When Ba4Sn2TiNbO12 (space group I4/mmm) is calculated with DFT-PBE, the density is 6.452 g/cm³, the mean distance to the nearest neighbour is 2.210 Å, the lattice constant a is 5.885 Å, the lattice constant c is 16.64 Å, the mean distance from Ti to its 6 nearest neighbours is 2.050 Å and the mean distance from Nb to its 6 nearest neighbours is 2.036 Å.

When TiSiC2 (space group R3m, rhombohedral) is calculated with DFT-PBEsol, the shear modulus (Hill average) is 64.46 GPa, the Young's modulus (Hill average) is 173.7 GPa, the elastic constant C11 is 348.7 GPa and the elastic constant C12 is 112.9 GPa.

We ran DFT-PBE on the (0001) surface of alpha-Ti (space group P63/mmc) (11.6 Å film) and found that its density of states within about 0.2 eV of the Fermi level is 1.507 states/eV per atom.

When TaMo2SnSe4S4 (space group P3m1, trigonal) is calculated with PBE+D3(BJ), the density is 6.493 g/cm³, the mean distance to the nearest neighbour is 2.514 Å, the lattice constant a is 3.339 Å, the lattice constant c is 24.79 Å, the mean distance from S to its 3 nearest neighbours is 2.466 Å and the mean distance from Se to its 3 nearest neighbours is 2.608 Å.

When TlGaAl2 (space group P2/m) is calculated with DFT-PBEsol, the density is 6.813 g/cm³, the mean distance from Ga to its 12 nearest neighbours is 3.053 Å and the mean distance from Tl to its 12 nearest neighbours is 3.053 Å.

We ran r2SCAN+D4 on a (110) slab of CsI (approximately 11 Å thick) and found that its ionization energy is 5.40 eV.

We ran HSE03 on neutral V_Se (site 2 of 3) in a sheet of Bi2Sb2Se3Te3 (supercell of 20 atoms) and found that its calculated widest gap near the Fermi level is 0.571 eV and its calculated gap between filled and empty levels is 0.571 eV.

We ran DFT-PBEsol on the (1 1 0) face of SnGeSSe (space group Pmc21, orthorhombic) (slab thickness = 11.7 Å) and found that its ionization energy is 4.89 eV.

We ran SCAN on neutral V_Se in Hg2SSe (space group P-4m2, tetragonal) (supercell size: 32 atoms, reference: pure elements) (remark: doubtful: it includes the strain energy of another functional's geometry) and found that its defect formation energy is 1.37 eV.

We ran DFT (LDA) on In substituting for Li in LiBa3N (space group P63/mmc) (1 in 6) and found that its density of states within about 0.4 eV of the Fermi level is 0.801 states/eV per atom.

We ran DFT-PBEsol on Ga3Bi3Al2O12 (space group R3, rhombohedral) and found that its mean electron mass is 1.75 m_e.

When a 2D sheet of Sn3Se2S4 (space group P-1, triclinic) (thickness of 2 layers) is calculated with DFT (LDA), the ionization energy is 6.52 eV.

When the (11-20) face of GaAlO3 (space group R3c, rhombohedral) (slab thickness = 7.3 Å) is calculated with DFT-PBE, the electron affinity is 4.89 eV.

We ran DFT (LDA) on Al3PAsSb (space group P3m1, trigonal) and found that its elastic constant C13 is 37.41 GPa, its elastic constant C33 is 141.0 GPa, its elastic constant C44 is 33.28 GPa, its Poisson's ratio (Hill average) is 0.270 and its Vickers hardness (empirical estimate) is 5.809 GPa.

We ran MACE-MPA-0 (machine-learned potential) on Li2TiSiO5 (space group P4/nmm, tetragonal) and found that its energy of formation is -2.86 eV/atom.

When the (11-20) face of Al2NP (space group P3m1, trigonal) (slab thickness = 5.2 Å) is calculated with HSEsol, the ionization energy is 5.94 eV.

We ran DFT-PBE on Pd_Li in LiOH (space group P4/nmm, tetragonal) (-1% biaxial strain in the (001) plane, 1/8 doping) and found that its net spin moment of the cell is 1 μB and its largest spin moment on one atom is 0.691 μB.

We ran SevenNet-l3i5 (machine-learned potential) on ZrSn2GeO8 (space group Pm, monoclinic) and found that its bulk modulus is 185 GPa.

We ran DFT-r2SCAN on the (0 1 0) face of monoclinic CaC2-II (slab thickness = 6.1 Å) and found that its mean distance to the nearest neighbour is 1.664 Å, its distance between the film's outermost nuclei is 4.823 Å and its shortest distance between two atoms is 1.251 Å.

We ran GFN1-xTB (tight binding) on Si3CGe2 (space group Cm, monoclinic) and found that its density of states within about 0.4 eV of the Fermi level is 0.080 states/eV per atom.

When the (1 1 0) face of half-Heusler MgAgSb (slab thickness = 6.9 Å) is calculated with DFT-PBEsol, the mean distance to the nearest neighbour is 2.739 Å, the distance between the film's outermost nuclei is 4.989 Å and the shortest distance between two atoms is 2.647 Å.

When a sheet of Ge2CO2 (space group I-4m2) (2 layers) is calculated with PBEsol+D3(BJ) (remark: doubtful), the hole mass (harmonic mean over directions) is 0.548 m_e.

We ran DFT (LDA) on FeB-type TiSi (space group Pnma) and found that its density of states within about 0.2 eV of the Fermi level is 0.322 states/eV per atom.

We ran DFT-PBEsol on the (1 0 0) face of Ag2GeS3 (space group Cmc21, orthorhombic) (slab thickness = 17.5 Å) and found that its surface energy is 0.16 J/m2.